Within PET-OMat-S+D3(BJ) (machine-learned potential), LiZnAs [F-43m] (using the LiZnP cell parameters) is found to have a longitudinal sound speed in the polycrystalline material of 5.877 km/s, a polycrystalline transverse sound velocity of 3.365 km/s and an elastic Debye temperature θD of 451.9 K. Within DFT-PBEsol, Sr6Ir3Zn2Cd [Cm] is found to have a longitudinal sound speed in the polycrystalline material of 2.552 km/s, a polycrystalline transverse sound velocity of 1.269 km/s and an elastic Debye temperature θD of 132.8 K. Pd7Au [Fm-3m] was studied in PET-MAD-S 1.6 (machine-learned potential), where its longitudinal sound speed in the polycrystalline material equals 4.058 km/s, its polycrystalline transverse sound velocity equals 1.709 km/s and its elastic Debye temperature θD equals 231.8 K. Within DFT-PBEsol, HfNbMo [Imma] is found to have a longitudinal sound speed in the polycrystalline material of 4.872 km/s, a polycrystalline transverse sound velocity of 2.341 km/s and an elastic Debye temperature θD of 297.0 K. AlIn2Ga2As5 [Cm] was studied in PET-OMAD-S (machine-learned potential), where its longitudinal sound speed in the polycrystalline material equals 4.378 km/s, its polycrystalline transverse sound velocity equals 2.403 km/s and its elastic Debye temperature θD equals 273.3 K. Within DFT-PBEsol, Ba4MgZn3Ge4 [I-42m] is found to have a longitudinal sound speed in the polycrystalline material of 3.487 km/s, a polycrystalline transverse sound velocity of 2.092 km/s and an elastic Debye temperature θD of 232.9 K. Within DFT-r2SCAN, Ga2PN [Cm] is found to have a longitudinal sound speed in the polycrystalline material of 6.583 km/s, a polycrystalline transverse sound velocity of 3.791 km/s and an elastic Debye temperature θD of 502.7 K. Mg6ZrO8 [Fm-3m] was studied in MACE-MPA-0 (machine-learned potential), where its longitudinal sound speed in the polycrystalline material equals 8.033 km/s, its polycrystalline transverse sound velocity equals 4.793 km/s and its elastic Debye temperature θD equals 712.4 K.